Simulation summary

second transition state in the aqueous cleavage of the Y-O bond of Y(OH)2(H2O)-OSi(OH)3 (a cluster model of a silicate of Y) by F⁻, 3 further explicit waters, etchant at 1 mol/L, a path on which the metal first binds the new group; at this point: Y-O breaks; B3LYP-D4/C-PCM; Y–O distance to the leaving group: 3.058 Å; magnitude of the imaginary vibrational frequency: 62 cm-1